- Sr3BN3 [No. 123]: r²SCAN + spin-orbit coupling spin splitting ΔE_VB 0.00 meV, k-linear spin-splitting coefficient of the valence band 0.00 eV Å, SOC-induced conduction-band spin splitting 0.00 meV, CB spin-splitting coefficient α 0.00 eV Å
- barium tellurite [No. 62]: r²SCAN + spin-orbit coupling spin splitting ΔE_VB 0.00 meV, k-linear spin-splitting coefficient of the valence band 0.00 eV Å, SOC-induced conduction-band spin splitting 0.00 meV, CB spin-splitting coefficient α 0.00 eV Å
- PbReO4Cl [No. 12]: r²SCAN + spin-orbit coupling spin splitting ΔE_VB 0.00 meV, k-linear spin-splitting coefficient of the valence band 0.00 eV Å, SOC-induced conduction-band spin splitting 0.00 meV, CB spin-splitting coefficient α 0.00 eV Å
- KTl3Mo2O8 [No. 164]: r²SCAN + spin-orbit coupling spin splitting ΔE_VB 0.00 meV, k-linear spin-splitting coefficient of the valence band 0.00 eV Å, SOC-induced conduction-band spin splitting 0.00 meV, CB spin-splitting coefficient α 0.00 eV Å
- C8H9NO6 [P-1]: r²SCAN + spin-orbit coupling spin splitting ΔE_VB 0.00 meV, k-linear spin-splitting coefficient of the valence band 0.00 eV Å, SOC-induced conduction-band spin splitting 0.00 meV, CB spin-splitting coefficient α 0.00 eV Å
- C10H14Cu2I2N4Se2 [No. 14]: r²SCAN + spin-orbit coupling spin splitting ΔE_VB 0.00 meV, k-linear spin-splitting coefficient of the valence band 0.00 eV Å, SOC-induced conduction-band spin splitting 0.00 meV, CB spin-splitting coefficient α 0.00 eV Å
- C16H12N8S2 [P-1]: r²SCAN + spin-orbit coupling spin splitting ΔE_VB 0.00 meV, k-linear spin-splitting coefficient of the valence band 0.00 eV Å, SOC-induced conduction-band spin splitting 0.00 meV, CB spin-splitting coefficient α 0.00 eV Å
- Li3Ce2AgS6 [C2/m]: r²SCAN + spin-orbit coupling spin splitting ΔE_VB 0.00 meV, k-linear spin-splitting coefficient of the valence band 0.00 eV Å, SOC-induced conduction-band spin splitting 0.00 meV, CB spin-splitting coefficient α 0.00 eV Å
- SrAs [No. 61]: r²SCAN + spin-orbit coupling spin splitting ΔE_VB 0.00 meV, k-linear spin-splitting coefficient of the valence band 0.00 eV Å, SOC-induced conduction-band spin splitting 0.00 meV, CB spin-splitting coefficient α 0.00 eV Å
- ordered TaIrSn0.5Ge0.5 [No. 6]: r²SCAN + spin-orbit coupling spin splitting ΔE_VB 29 meV, k-linear spin-splitting coefficient of the valence band 0.30 eV Å, SOC-induced conduction-band spin splitting 0.00 meV
- Ba4As2Se [No. 227]: r²SCAN + spin-orbit coupling spin splitting ΔE_VB 0.00 meV, k-linear spin-splitting coefficient of the valence band 0.00 eV Å, SOC-induced conduction-band spin splitting 0.00 meV, CB spin-splitting coefficient α 0.00 eV Å
- C15H15N3O5Zn [No. 2]: r²SCAN + spin-orbit coupling spin splitting ΔE_VB 0.00 meV, k-linear spin-splitting coefficient of the valence band 0.00 eV Å, SOC-induced conduction-band spin splitting 0.00 meV, CB spin-splitting coefficient α 0.00 eV Å
- CsAgAl2Br8 [No. 147]: r²SCAN + spin-orbit coupling spin splitting ΔE_VB 0.00 meV, k-linear spin-splitting coefficient of the valence band 0.00 eV Å, SOC-induced conduction-band spin splitting 0.00 meV, CB spin-splitting coefficient α 0.00 eV Å
- CaZnSbF [No. 129]: r²SCAN + spin-orbit coupling spin splitting ΔE_VB 0.00 meV, k-linear spin-splitting coefficient of the valence band 0.00 eV Å, SOC-induced conduction-band spin splitting 0.00 meV, CB spin-splitting coefficient α 0.00 eV Å
- K3HgZn2F9 [No. 164]: r²SCAN + spin-orbit coupling spin splitting ΔE_VB 0.00 meV, k-linear spin-splitting coefficient of the valence band 0.00 eV Å, SOC-induced conduction-band spin splitting 0.00 meV, CB spin-splitting coefficient α 0.00 eV Å
- Rb3Tl3PbO8 [No. 166]: r²SCAN + spin-orbit coupling spin splitting ΔE_VB 0.00 meV, k-linear spin-splitting coefficient of the valence band 0.00 eV Å, SOC-induced conduction-band spin splitting 0.00 meV, CB spin-splitting coefficient α 0.00 eV Å
- ordered Mg0.5Hg0.5Se [No. 12]: r²SCAN + spin-orbit coupling spin splitting ΔE_VB 0.00 meV, k-linear spin-splitting coefficient of the valence band 0.00 eV Å, SOC-induced conduction-band spin splitting 0.00 meV, CB spin-splitting coefficient α 0.00 eV Å
- SrCuSbTe3 [P21/m]: r²SCAN + spin-orbit coupling spin splitting ΔE_VB 0.00 meV, k-linear spin-splitting coefficient of the valence band 0.00 eV Å, SOC-induced conduction-band spin splitting 0.00 meV, CB spin-splitting coefficient α 0.00 eV Å
- PbMgCd2F8 [P2/m]: r²SCAN + spin-orbit coupling spin splitting ΔE_VB 0.00 meV, k-linear spin-splitting coefficient of the valence band 0.00 eV Å, SOC-induced conduction-band spin splitting 0.00 meV, CB spin-splitting coefficient α 0.00 eV Å
- barium zinc pyrovanadate [No. 14]: r²SCAN + spin-orbit coupling spin splitting ΔE_VB 0.00 meV, k-linear spin-splitting coefficient of the valence band 0.00 eV Å, SOC-induced conduction-band spin splitting 0.00 meV, CB spin-splitting coefficient α 0.00 eV Å
- TlBa4SbO8 [Cmmm]: r²SCAN + spin-orbit coupling spin splitting ΔE_VB 0.00 meV, k-linear spin-splitting coefficient of the valence band 0.00 eV Å, SOC-induced conduction-band spin splitting 0.00 meV, CB spin-splitting coefficient α 0.00 eV Å
- GeIrS [No. 14]: r²SCAN + spin-orbit coupling spin splitting ΔE_VB 0.00 meV, k-linear spin-splitting coefficient of the valence band 0.00 eV Å, SOC-induced conduction-band spin splitting 0.00 meV, CB spin-splitting coefficient α 0.00 eV Å
- Ba6Rh2PBr3 [No. 12]: r²SCAN + spin-orbit coupling spin splitting ΔE_VB 0.00 meV, k-linear spin-splitting coefficient of the valence band 0.00 eV Å, SOC-induced conduction-band spin splitting 0.00 meV, CB spin-splitting coefficient α 0.00 eV Å
- Ca(OH)F [No. 31]: r²SCAN + spin-orbit coupling spin splitting ΔE_VB 0.00 meV, SOC-induced conduction-band spin splitting 0.00 meV